Mg2CuInS4 (space group I-42m, no. 121) | r²SCAN+D3(BJ)-ATM | mean electron mass: 0.23 m_e
Ag2ScGaSSe3 (space group P1, no. 1) | HISS | mean electron mass: 0.33 m_e
NbVO5 (space group Ama2) | HLE16 | mean electron mass: 0.85 m_e
Ga5NP4 (space group Imm2, no. 44) | r2SCAN | mean electron mass: 0.13 m_e
Sr2CdI6 (space group C2/m, no. 12) | vdW-DF3-opt1 | mean electron mass: 0.36 m_e
CsRb2KS2 (space group P-4m2) | BLYP | mean electron mass: 0.35 m_e
Hg3Mg3Se5Te (space group P3m1) | TASK | mean electron mass: 0.13 m_e
Cs3Ag2Cl2Br3 (space group I4/mmm, no. 139) | r2SCAN | mean electron mass: 0.40 m_e